| Formula | Method | Shortest film–substrate distance [angstrom] | Potential step due to the interface dipole [eV] |
|---|---|---|---|
| tetragonal ZrH2 (101) grown on trigonal HfSe2 (0001) | r²SCAN+rVV10 | 2.54 | -1.19 |
| hexagonal V2AlC (0001) grown on cubic AgCl (111) | r²SCAN+rVV10 | 2.37 | 0.07 |
| tetragonal ZrSiS (001) grown on cubic KHgF3 (100) | r²SCAN+rVV10 | 2.04 | 0.63 |
| cubic ThN (111) grown on cubic LaP (100) | r²SCAN+rVV10 | 2.95 | 0.27 |